{"formula": "ZnHg4Se2Te3", "sg": "I-4m2, no. 119", "xc": "DFT (PBEsol)", "remark": "without LO-TO splitting", "maximum zone-center phonon frequency (no LO-TO splitting) [cm-1]": 178}